First-principles data

TASK run on an O vacancy with added H near the interface of amorphous SiO2 on monolayer MoS2, 1.8 Å into the amorphous SiO2 from interface 1 (remark: one site in one model; one charge is only metastable; the passivant doesn't stay bonded at the defect; includes a wider rearrangement of the stack; an unsure charge correction; the same calculation in HSE06 missed its lab check) finished: transition level above valence band of monolayer MoS2 (+3/+1) = -1.57 eV